Q: What does HSE06+SOC give for holes in Pb$_2$HgO$_2$Cl$_2$ (C2/m, no. 12)?
A: The Seebeck coefficient at 900 K (doping 1e+18 per cm³) is 663 μV/K, the Seebeck coefficient at 900 K (doping 1e+19 per cm³) is 465 μV/K, the Seebeck coefficient at 900 K (doping 1e+20 per cm³) is 275 μV/K and the Seebeck coefficient at 900 K (doping 1e+21 per cm³) is 120 μV/K.

Q: What does HSE06+SOC give for holes in YOF (Fddd, no. 70)?
A: The Seebeck coefficient at 900 K (doping 1e+18 per cm³) is 839 μV/K, the Seebeck coefficient at 900 K (doping 1e+19 per cm³) is 641 μV/K, the Seebeck coefficient at 900 K (doping 1e+20 per cm³) is 442 μV/K and the Seebeck coefficient at 900 K (doping 1e+21 per cm³) is 246 μV/K.